Simulation summary

When originally adsorbate-free NiSi(010) (space group setting Pnma, shortest cell edge b) after an uptake of 14.2 N atoms/nm² (1.13 nm² cell) is calculated with r²SCAN+rVV10 (remark: a rebuilt layer, which a real surface needn't reach; from a provisional projection; the starting surface has a lower form), the mean ICOHP(N–Ni) for added N with 1 Ni and 2 Si neighbours is -2.15 eV, the average N–Ni bond order (ICOBI) for added N coordinated to 1 Ni and 2 Si is 0.32, the average N–Si ICOHP of added N atoms bonded to 1 Ni and 2 Si is -9.26 eV and the mean nitrogen–silicon bond order ICOBI for newly added nitrogen bonded to 1 nickel and 2 silicon is 0.95.